At the PBE0-D3(BJ)/SMD//B3LYP-D4 level, the wet-etch step in which aqueous H$_2$F$_3$⁻ breaks the Si-O bond of the SiO$_2$ cluster model Si(OSiH$_3$)$_2$(OH)-OSiH$_3$ (3 further explicit waters, etchant at 1 mol/L, associative path) (remark: this method missed its lab check; the change with temperature is unreliable) shows a log10 of the pseudo-first-order Eyring rate constant per bond in s⁻¹ at 80 °C and 1 mol/L etchant of 2.8.
At the LC-ωPBE-D3(BJ)/SMD//B3LYP-D4 level, the aqueous cleavage of the Si-Cl bond of SiCl2(OH)-Cl by acid hydrolysis with H3O⁺ (3 further explicit waters, etchant at 1 mol/L, associative path) (remark: this method missed its lab check; the change with temperature is unreliable; probably too high, as the hydronium must stay beside the bond) shows a log10 of the pseudo-first-order Eyring rate constant per bond in s⁻¹ at 80 °C and 1 mol/L etchant of 0.1 and a log10 of the pseudo-first-order Eyring rate constant per bond in s⁻¹ at 160 °C and 1 mol/L etchant of 0.4.
According to PBE0-D3(BJ)/SMD//B3LYP-D4, oxidative attack of HO$_2$⁻ on the Ge–H bond of the germanium model cluster Ge(GeH$_3$)$_2$F-H in water (3 further explicit waters, etchant at 1 mol/L, multistep oxidation) (remark: this method missed its lab check; the change with temperature is unreliable; ωB97M-V's barriers for Ge and SiGe are far above those from measured etch rates) has a log10 of the pseudo-first-order Eyring rate constant per bond in s⁻¹ at 80 °C and 1 mol/L etchant of -2.0.
At the LC-ωPBE-D3(BJ)/SMD//B3LYP-D4 level, the aqueous cleavage of the Si-H bond of SiH(SiH3)2-H (a cluster model of silicon) by acid hydrolysis with H3O⁺ (3 further explicit waters, etchant at 1 mol/L, direct path with no adduct) (remark: this method missed its lab check; the change with temperature is unreliable; probably too high, as the hydronium must stay beside the bond) shows a log10 of the pseudo-first-order Eyring rate constant per bond in s⁻¹ at 80 °C and 1 mol/L etchant of -9.3 and a log10 of the pseudo-first-order Eyring rate constant per bond in s⁻¹ at 160 °C and 1 mol/L etchant of -6.9.
At the DLPNO-CCSD(T)/CBS//B3LYP-D4 plus ωB97M-V/SMD solvation level, water attack on the SiN_x model cluster Si(NH$_2$)$_2$(OH)-NH$_2$ in the aqueous phase with rupture of the Si–N bond (3 further explicit waters, in pure water, associative path) (remark: this method missed its lab check; the change with temperature is unreliable; ωB97M-V's Si-N barriers are far below those from measured etch rates) shows a log₁₀(k$_{TST}$/s⁻¹) per bond (pure H₂O, 80 °C) of 1.6 and a log₁₀(k$_{TST}$/s⁻¹) per bond (pure H₂O, 160 °C) of 2.1.
At the r2SCAN-D4/SMD//B3LYP-D4 level, the aqueous cleavage of the Si-N bond of Si(OSiH3)3-NHSiH3 (a cluster model of silicon oxynitride) by HF (3 further explicit waters, etchant at 1 mol/L, associative path) (remark: this method missed its lab check; the change with temperature is unreliable; ωB97M-V's Si-N barriers are far below those from measured etch rates) shows a log10 of the pseudo-first-order Eyring rate constant per bond in s⁻¹ at 80 °C and 1 mol/L etchant of 3.5.
At the LC-ωPBE-D3(BJ)/SMD//B3LYP-D4 level, Si(OSiH$_3$)$_2$Cl–OSiH$_3$ + H2O (aqueous Si–O cleavage, SiO$_2$ cluster model) (3 further explicit waters, in pure water, associative path) (remark: this method missed its lab check; the change with temperature is unreliable) shows a log₁₀(k$_{TST}$/s⁻¹) per bond (pure H₂O, 80 °C) of 1.7 and a log₁₀(k$_{TST}$/s⁻¹) per bond (pure H₂O, 160 °C) of 1.9.
According to r2SCAN-D4/SMD//B3LYP-D4, Si–Si bond cleavage in the silicon cluster model SiH$_3$-SiH$_3$ by H$_3$PO$_4$ in water (3 further explicit waters, etchant at 1 mol/L, direct path with no adduct) (remark: this method missed its lab check; the change with temperature is unreliable) has a log10 of the pseudo-first-order Eyring rate constant per bond in s⁻¹ at 80 °C and 1 mol/L etchant of -7.3 and a log10 of the pseudo-first-order Eyring rate constant per bond in s⁻¹ at 160 °C and 1 mol/L etchant of -5.2.
At the r2SCAN-D4/SMD//B3LYP-D4 level, the aqueous cleavage of the Si-Cl bond of SiCl2(OH)-Cl by F⁻ (3 further explicit waters, etchant at 1 mol/L, associative path) (remark: this method missed its lab check; the change with temperature is unreliable) shows a log10 of the pseudo-first-order Eyring rate constant per bond in s⁻¹ at 80 °C and 1 mol/L etchant of 6.4.
According to DLPNO-CCSD(T)/CBS//B3LYP-D4 plus ωB97M-V/SMD solvation, the aqueous cleavage of the B-N bond of B(OH)2-NHBH2 (a cluster model of boron nitride) by F⁻ (3 further explicit waters, etchant at 1 mol/L, associative path) (remark: this method missed its lab check; the change with temperature is unreliable) has a log10 of the pseudo-first-order Eyring rate constant per bond in s⁻¹ at 80 °C and 1 mol/L etchant of -6.4.
At the ωB97M-V/C-PCM//B3LYP-D4 level, the aqueous cleavage of the Ti-O bond of Ti(OH)2F-OTi(OH)3 (a cluster model of TiO2) by HF (3 further explicit waters, etchant at 1 mol/L, a path on which the metal first binds the new group) (remark: this method missed its lab check; the change with temperature is unreliable; the metal has fewer neighbors than in many solids, so may react far more easily than its film; the metal may hold too few waters; ωB97M-V's barriers on metals are below measured ones; forms with a further bridge, which can be much lower, were left out) shows a log10 of the pseudo-first-order Eyring rate constant per bond in s⁻¹ at 80 °C and 1 mol/L etchant of 6.6.
At the ωB97M-V/C-PCM//B3LYP-D4 level, the aqueous cleavage of the Ge-Si bond of Ge(OSiH3)(SiH3)2-SiH3 (a cluster model of SiGe under its native oxide) by F⁻ (3 further explicit waters, etchant at 1 mol/L, associative path) (remark: this method missed its lab check; the change with temperature is unreliable; ωB97M-V's barriers for Ge and SiGe are far above those from measured etch rates) shows a log10 of the pseudo-first-order Eyring rate constant per bond in s⁻¹ at 80 °C and 1 mol/L etchant of -9.0.
At the r2SCAN-D4/SMD//B3LYP-D4 level, the aqueous cleavage of the Si-O bond of Si(CH3)(OH)2-OSiH3 (a cluster model of a low-k organosilicate) by water (helped by H2SO4) (3 further explicit waters, etchant at 1 mol/L, its parts already together, associative path) (remark: this method missed its lab check; the change with temperature is unreliable) shows a log10 k (Eyring, per bond, k in s⁻¹, 80 °C, 1 M preassociated etchant) of 0.3 and a log10 k (Eyring, per bond, k in s⁻¹, 160 °C, 1 M preassociated etchant) of 0.9.
At the PBE0-D3(BJ)/SMD//B3LYP-D4 level, the Si-Ge oxidation reaction of SiH$_2$F-GeH$_3$ (a molecular model of SiGe) with aqueous peroxyacetic acid (3 further explicit waters, etchant at 1 mol/L, multistep oxidation) (remark: this method missed its lab check; the change with temperature is unreliable; ωB97M-V's barriers for Ge and SiGe are far above those from measured etch rates) shows a log10 of the pseudo-first-order Eyring rate constant per bond in s⁻¹ at 80 °C and 1 mol/L etchant of 2.6.
At the ωB97M-V/C-PCM//B3LYP-D4 level, the aqueous cleavage of the Si-Si bond of Si(SiH3)(CH3)(OH)-SiH3 (a cluster model of silicon with carbon) by water (3 further explicit waters, in pure water, direct path with no adduct) (remark: this method missed its lab check; the change with temperature is unreliable) shows a log₁₀(k$_{TST}$/s⁻¹) per bond (pure H₂O, 80 °C) of -5.7 and a log₁₀(k$_{TST}$/s⁻¹) per bond (pure H₂O, 160 °C) of -3.8.
According to ωB97M-V/C-PCM//B3LYP-D4, the aqueous cleavage of the Si-O bond of Si(CH3)2(CH2OC(O)(C(CH3)(=CH2)))-OCH3 by OH⁻ (3 further explicit waters, etchant at 1 mol/L, associative path) (remark: this method missed its lab check; the change with temperature is unreliable) has a log10 of the pseudo-first-order Eyring rate constant per bond in s⁻¹ at 80 °C and 1 mol/L etchant of 3.1.
According to LC-ωPBE-D3(BJ)/SMD//B3LYP-D4, the aqueous cleavage of the Si-Ge bond of SiH(OH)2-GeH3 (a cluster model of SiGe) by HF2⁻ (3 further explicit waters, etchant at 1 mol/L, associative path) (remark: this method missed its lab check; the change with temperature is unreliable; ωB97M-V's barriers for Ge and SiGe are far above those from measured etch rates) has a log10 of the pseudo-first-order Eyring rate constant per bond in s⁻¹ at 80 °C and 1 mol/L etchant of 2.8.
At the LC-ωPBE-D3(BJ)/SMD//B3LYP-D4 level, acid hydrolysis of the In–O bond in the In$_2$O$_3$ cluster model InF$_2$(H$_2$O)-OIn(OH)$_2$(H$_2$O) by aqueous H$_3$O⁺ (3 further explicit waters, etchant at 1 mol/L, hydrolysis) (remark: this method missed its lab check; the change with temperature is unreliable; the metal has fewer neighbors than in many solids, so may react far more easily than its film; the metal may hold too few waters; ωB97M-V's barriers on metals are below measured ones; forms with a further bridge, which can be much lower, were left out) shows a log10 of the pseudo-first-order Eyring rate constant per bond in s⁻¹ at 80 °C and 1 mol/L etchant of 5.4 and a log10 of the pseudo-first-order Eyring rate constant per bond in s⁻¹ at 160 °C and 1 mol/L etchant of 6.6.
According to LC-ωPBE-D3(BJ)/SMD//B3LYP-D4, aqueous Ge-O scission with HBr as the etching species (Ge(OH)$_3$-OSiH$_3$ cluster for SiGe oxide) (3 further explicit waters, etchant at 1 mol/L, its parts already together, associative path) (remark: this method missed its lab check; the change with temperature is unreliable) has a log10 k (Eyring, per bond, k in s⁻¹, 80 °C, 1 M preassociated etchant) of 3.8.
According to ωB97M-V/C-PCM//B3LYP-D4, the aqueous cleavage of the Si-N bond of Si(OH)3-NHSiH3 (a cluster model of silicon nitride) by HF2⁻ (3 further explicit waters, etchant at 1 mol/L, associative path) (remark: this method missed its lab check; the change with temperature is unreliable; ωB97M-V's Si-N barriers are far below those from measured etch rates) has a log10 of the pseudo-first-order Eyring rate constant per bond in s⁻¹ at 80 °C and 1 mol/L etchant of 1.8.
At the LC-ωPBE-D3(BJ)/SMD//B3LYP-D4 level, the aqueous cleavage of the Ga-O bond of Ga(OH)2(H2O)-OSn(OH)3 (a cluster model of an oxide of In, Ga, Zn or Sn, such as IGZO or ITO) by HF (3 further explicit waters, etchant at 1 mol/L, a path on which the metal first binds the new group) (remark: this method missed its lab check; the change with temperature is unreliable; the metal has fewer neighbors than in many solids, so may react far more easily than its film; the metal may hold too few waters; ωB97M-V's barriers on metals are below measured ones; forms with a further bridge, which can be much lower, were left out) shows a log10 of the pseudo-first-order Eyring rate constant per bond in s⁻¹ at 80 °C and 1 mol/L etchant of 5.3.
According to PBE0-D3(BJ)/SMD//B3LYP-D4, the oxidation of the Si–H bond in the silicon cluster model Si(SiH$_3$)$_2$F–H by HO$_2$⁻ in aqueous solution (3 further explicit waters, etchant at 1 mol/L, multistep oxidation) (remark: this method missed its lab check; the change with temperature is unreliable) has a log10 of the pseudo-first-order Eyring rate constant per bond in s⁻¹ at 80 °C and 1 mol/L etchant of 6.4.
According to ωB97M-V/C-PCM//B3LYP-D4, Si–Si oxidation by HO$_2$⁻(aq) in silicon modeled as the Si(SiH$_3$)$_2$(OH)-SiH$_3$ cluster (6 further explicit waters, etchant at 1 mol/L, multistep oxidation) (remark: this method missed its lab check; the change with temperature is unreliable) has a log10 of the pseudo-first-order Eyring rate constant per bond in s⁻¹ at 80 °C and 1 mol/L etchant of 7.8.
According to LC-ωPBE-D3(BJ)/SMD//B3LYP-D4, aqueous-phase Si–Ge bond scission in the SiGe cluster model SiH$_2$(GeH$_3$)-GeH$_3$ by HF in the presence of HCl (3 further explicit waters, etchant at 1 mol/L, its parts already together, direct path with no adduct) (remark: this method missed its lab check; the change with temperature is unreliable; ωB97M-V's barriers for Ge and SiGe are far above those from measured etch rates) has a log10 k (Eyring, per bond, k in s⁻¹, 80 °C, 1 M preassociated etchant) of -7.8.